Simulation summary

According to DFT (r2SCAN), a (001) slab of Ni13Zn3 in I4/mmm has a surface energy σ of 2.18 J/m².
At the r2SCAN+rVV10 level, a (101) slab of NaPb2Se3 in Immm shows a surface energy σ of 0.46 J/m².
According to r2SCAN+rVV10, a (232) slab of In5SnSb3Te in P1 has a surface energy σ of 0.54 J/m².
At the DFT (r2SCAN) level, a (100) slab of BaHf4N6 in C2/m shows a surface energy σ of 0.58 J/m².
According to DFT (r2SCAN), the (221) surface of Ni2NbIn in Fm-3m (no spin) has a surface energy σ of 1.91 J/m².
According to DFT (r2SCAN), a (041) slab of Ta4Ga2C in Pbam has a surface energy σ of 2.59 J/m².
At the DFT (r2SCAN) level, a (10-11) slab of cadmium metaarsenate (CdAs2O6) in P-31m shows a surface energy σ of 0.91 J/m².
According to r2SCAN+rVV10, a (12-32) slab of tricalcium aluminate (Ca3Al2O6) in R3 has a surface energy σ of 1.47 J/m².
At the DFT (r2SCAN) level, a (11-20) slab of Lu6TaBi2 in P-62m shows a surface energy σ of 1.01 J/m².
At the DFT (r2SCAN) level, the (01-12) surface of CrB2 in R-3m shows a surface energy σ of 2.77 J/m².
According to r2SCAN+rVV10, a (100) slab of Nd4GeS3 in I4/mmm has a surface energy σ of 0.84 J/m².
At the r2SCAN+U+rVV10 level, a (100) slab of EuGdCuO4 in I4mm shows a surface energy σ of 1.58 J/m².
At the DFT (r2SCAN) level, a (10-11) slab of Ba2Mg2Al15 in R-3m shows a surface energy σ of 0.74 J/m².
According to DFT (r2SCAN), the (001) surface of ZrSbH in P4/nmm has a surface energy σ of 0.56 J/m².
According to DFT (r2SCAN), a (010) slab of HfTa3C4 in Cmmm has a surface energy σ of 1.73 J/m².
According to DFT (r2SCAN), the (210) surface of RbPd4S2 in P42/mnm has a surface energy σ of 0.51 J/m².